the aqueous reaction H3PO4 + Si(OH)(NHSiH3)3 → SiH3(NH2) + Si(OH)(NHSiH3)2(OP(O)(OH)2), undissociated molecules at 1 mol/L in pure water, no explicit solvent
functional: DLPNO-CCSD(T)/CBS//B3LYP-D4 plus ωB97M-V/SMD solvation
remark: checked against only a few measurements
reaction Gibbs energy ΔrG at 25 °C: -39.6 kJ mol⁻¹

transformation of Zr(OH)3(OZr(OH)3) into Zr(OH)3(ONH2) and Zr(OH)4 by reaction with NH2OH under aqueous conditions, solutes in molecular (undissociated) form, 1 M in pure water, implicit solvation only
functional: ωB97M-V/SMD//B3LYP-D4
remark: checked against only a few measurements
reaction Gibbs energy ΔrG at 25 °C: -12.9 kJ mol⁻¹
ΔrE (electronic): -0.3 kJ mol⁻¹

solution-phase reaction H2O + SiH2(SiH3)2 → SiH(OH)(SiH3)2 + H2 (solvent: water), solutes in molecular (undissociated) form, 1 M in pure water, implicit solvation only
functional: PBE0-D3(BJ)/SMD//B3LYP-D4
remark: checked against only a few measurements
reaction Gibbs energy ΔrG at 25 °C: -34.7 kJ mol⁻¹

solution-phase reaction H2O + Ge(OH)(SiH3)3 → Ge(OH)2(SiH3)2 + SiH4 (solvent: water), solutes in molecular (undissociated) form, 1 M in pure water, implicit solvation only
functional: r2SCAN-D4/SMD//B3LYP-D4
remark: checked against only a few measurements
reaction Gibbs energy ΔrG at 25 °C: -21.6 kJ mol⁻¹

solution-phase reaction SiF3(SiH3) + H2O → SiF3(OH) + SiH4 (solvent: water), solutes in molecular (undissociated) form, 1 M in pure water, implicit solvation only
functional: r2SCAN-D4/SMD//B3LYP-D4
remark: checked against only a few measurements
reaction Gibbs energy ΔrG at 25 °C: -118.1 kJ mol⁻¹

aqueous reaction H4F2O3Si3 (SMILES F[Si]1(F)O[SiH2]O[SiH2]O1) + H3PO4 → SiF2(OP(O)(OH)2)(OSiH2OSiH2OH), solutes in molecular (undissociated) form, 1 M in pure water, implicit solvation only
functional: ωB97M-V/SMD//B3LYP-D4
remark: checked against only a few measurements
reaction Gibbs energy ΔrG at 25 °C: 13.8 kJ mol⁻¹
ΔrE (electronic): -33.8 kJ mol⁻¹

transformation of Ge(OH)3(OGeF2(OH)) into GeF2Cl(OH) and Ge(OH)4 by reaction with HCl under aqueous conditions, solutes in molecular (undissociated) form, 1 M in pure water, implicit solvation only
functional: r2SCAN-D4/SMD//B3LYP-D4
remark: checked against only a few measurements
reaction Gibbs energy ΔrG at 25 °C: -23.9 kJ mol⁻¹

aqueous reaction NH3 + Ga(OH)2(NHGa(OH)2(H2O))(H2O) → Ga(OH)2(NH2)(H2O) + Ga(OH)2(NH2)(H2O), solutes in molecular (undissociated) form, 1 M in pure water, implicit solvation only
functional: ωB97M-V/C-PCM//B3LYP-D4
remark: checked against only a few measurements
reaction Gibbs energy ΔrG at 25 °C: -42.9 kJ mol⁻¹

the aqueous reaction HCl + Hf(OH)3(NH2) → NH3 + HfCl(OH)3, undissociated molecules at 1 mol/L in pure water, no explicit solvent
functional: ωB97M-V/C-PCM//B3LYP-D4
remark: checked against only a few measurements
reaction Gibbs energy ΔrG at 25 °C: -138.6 kJ mol⁻¹

solution-phase reaction H2O2 + Si(SiH3)2(OSiH3)2 → H2O + Si(SiH3)(OSiH3)3 (solvent: water), solutes in molecular (undissociated) form, 1 M in pure water, implicit solvation only
functional: PBE0-D3(BJ)/SMD//B3LYP-D4
remark: checked against only a few measurements
reaction Gibbs energy ΔrG at 25 °C: -521.8 kJ mol⁻¹

solution-phase reaction H2O + Si(OH)(AsH2)(SiH3)2 → Si(OH)2(AsH2)(SiH3) + SiH4 (solvent: water), solutes in molecular (undissociated) form, 1 M in pure water, implicit solvation only
functional: ωB97M-V/SMD//B3LYP-D4
remark: checked against only a few measurements
reaction Gibbs energy ΔrG at 25 °C: -105.9 kJ mol⁻¹
ΔrE (electronic): -90.4 kJ mol⁻¹

the aqueous reaction H2O + SiH(OH)2(SiH3) → Si(OH)3(SiH3) + H2, undissociated molecules at 1 mol/L in pure water, no explicit solvent
functional: LC-ωPBE-D3(BJ)/SMD//B3LYP-D4
remark: checked against only a few measurements
reaction Gibbs energy ΔrG at 25 °C: -86.8 kJ mol⁻¹

the aqueous reaction CH3C(O)OOH + SiH3F → CH3COOH + SiH2F(OH), undissociated molecules at 1 mol/L in pure water, no explicit solvent
functional: LC-ωPBE-D3(BJ)/SMD//B3LYP-D4
remark: checked against only a few measurements
reaction Gibbs energy ΔrG at 25 °C: -447.7 kJ mol⁻¹

conversion of [SiH2(OH)(BH3)]⁻ and H2O to [BH4]⁻ and SiH2(OH)2 in water, solutes in molecular (undissociated) form, 1 M in pure water, implicit solvation only
functional: DLPNO-CCSD(T)/CBS//B3LYP-D4 plus ωB97M-V/SMD solvation
remark: checked against only a few measurements
reaction Gibbs energy ΔrG at 25 °C: -99.8 kJ mol⁻¹

the aqueous reaction CH3COOH + Hf(OH)3(OHf(OH)3) → Hf(OH)3(OC(O)(CH3)) + Hf(OH)4, undissociated molecules at 1 mol/L in pure water, no explicit solvent
functional: r2SCAN-D4/SMD//B3LYP-D4
remark: checked against only a few measurements
reaction Gibbs energy ΔrG at 25 °C: 8.1 kJ mol⁻¹

transformation of Si(OH)3(OHf(OH)3) into Si(OH)4 and HfCl(OH)3 by reaction with HCl under aqueous conditions, solutes in molecular (undissociated) form, 1 M in pure water, implicit solvation only
functional: DLPNO-CCSD(T)/CBS//B3LYP-D4 plus ωB97M-V/SMD solvation
remark: checked against only a few measurements
reaction Gibbs energy ΔrG at 25 °C: -24.2 kJ mol⁻¹

the aqueous reaction H2O + GaCl2(AsH2)(H2O) → AsH3 + GaCl2(OH)(H2O), undissociated molecules at 1 mol/L in pure water, no explicit solvent
functional: r2SCAN-D4/SMD//B3LYP-D4
remark: checked against only a few measurements
reaction Gibbs energy ΔrG at 25 °C: 1.2 kJ mol⁻¹

H3PO4 + Si(OH)3(OAs(OH)2) → Si(OH)3(OP(O)(OH)2) + As(OH)3 (aqueous phase), solutes in molecular (undissociated) form, 1 M in pure water, implicit solvation only
functional: DLPNO-CCSD(T)/CBS//B3LYP-D4 plus ωB97M-V/SMD solvation
remark: checked against only a few measurements
reaction Gibbs energy ΔrG at 25 °C: -1.6 kJ mol⁻¹

the aqueous reaction HF + Sn(OH)3(OSi(OH)3) → Si(OH)4 + SnF(OH)3, undissociated molecules at 1 mol/L in pure water, no explicit solvent
functional: ωB97M-V/C-PCM//B3LYP-D4
remark: checked against only a few measurements
reaction Gibbs energy ΔrG at 25 °C: -25.8 kJ mol⁻¹

the aqueous reaction H2O2 + H16Si10 (SMILES [SiH2]1[SiH]2[SiH2][SiH]3[SiH2][SiH]1[SiH2][SiH]([SiH2]2)[SiH2]3) → H2O + H16OSi10 (SMILES O[SiH]1[SiH]2[SiH2][SiH]3[SiH2][SiH]([SiH2]2)[SiH2][SiH]1[SiH2]3), undissociated molecules at 1 mol/L in pure water, no explicit solvent
functional: ωB97M-V/SMD//B3LYP-D4
remark: checked against only a few measurements
reaction Gibbs energy ΔrG at 25 °C: -401.6 kJ mol⁻¹
ΔrE (electronic): -419.6 kJ mol⁻¹

solution-phase reaction CH3C(O)OOH + SiH2(GeH3)2 → CH3COOH + SiH2(GeH3)(OGeH3) (solvent: water), solutes in molecular (undissociated) form, 1 M in pure water, implicit solvation only
functional: ωB97M-V/C-PCM//B3LYP-D4
remark: checked against only a few measurements
reaction Gibbs energy ΔrG at 25 °C: -416.8 kJ mol⁻¹

solution-phase reaction Si(OH)2(NH2)(NHSiH3) + H2O → SiH3(NH2) + Si(OH)3(NH2) (solvent: water), solutes in molecular (undissociated) form, 1 M in pure water, implicit solvation only
functional: r2SCAN-D4/SMD//B3LYP-D4
remark: checked against only a few measurements
reaction Gibbs energy ΔrG at 25 °C: -41.0 kJ mol⁻¹

formation of P(O)(OH)2(OHf(OH)3) and Zr(OH)4 from H3PO4 and Zr(OH)3(OHf(OH)3) in water, solutes in molecular (undissociated) form, 1 M in pure water, implicit solvation only
functional: ωB97M-V/SMD//B3LYP-D4
remark: checked against only a few measurements
reaction Gibbs energy ΔrG at 25 °C: -22.1 kJ mol⁻¹
ΔrE (electronic): -14.5 kJ mol⁻¹

the aqueous reaction HBr + In(OH)2(SbH2)(H2O) → InBr(OH)2(H2O) + SbH3, undissociated molecules at 1 mol/L in pure water, no explicit solvent
functional: LC-ωPBE-D3(BJ)/SMD//B3LYP-D4
remark: checked against only a few measurements
reaction Gibbs energy ΔrG at 25 °C: -51.9 kJ mol⁻¹